We ran r2SCAN on the TaNiGe(100) surface (Pnma) (12.4 Å film) and found that its mean nearest-neighbour (NN) spacing is 2.433 Å, its film thickness (nucleus to nucleus) is 12.16 Å and its shortest interatomic distance is 2.275 Å.
We ran r2SCAN on the ZnMoF6(11-20) surface (R-3) (5.2 Å film) and found that its theoretical energy gap is 1.87 eV.
When In substituting for Ge in K3H2GeNO3 (P-1) (1 in 4) is calculated with PBEsol, the net magnetic moment of the simulation cell (spin only) is 1 μ_B and the largest atomic spin magnetic moment is 0.330 μ_B.
We ran PBEsol+DMFT on Mg4Zn3NiO8 (P3m1) and found that its largest long-lived d-shell local moment in the paramagnetic state is 1.908 μ_B and its max. d-shell μ_inst is 1.933 μ_B.